HfZrO4 (Pc), Cr on Hf's site, polar orthorhombic phase, Hf and Zr in alternate (001) planes, charge -1, spin 3/2, about C1 symmetry, nucleus: O with 1 Cr at 2.10 Å, 2 Zr at 2.13 to 2.30 Å and 1 Hf at 2.24 Å, 2.1 Å from the atom with the most spin by DD-PBE0 on HSE06 geometries (remark: the sign means little, as η is near 1) → electric quadrupole interaction constant eQV_zz/h of O-17 1.18 MHz
ferroelectric orthorhombic HfO2, W on the Hf site, charge 0, spin 1, about C1 symmetry, nucleus: O with 1 W at 2.10 Å and 3 Hf at 2.15 to 2.25 Å, 2.1 Å from the atom with the most spin by r2SCAN on HSE06 geometries (remark: the electron may be partly the host's own) → electric quadrupole interaction constant eQV_zz/h of O-17 1.63 MHz, spin density integrated over the atom's Voronoi cell 0.064 electrons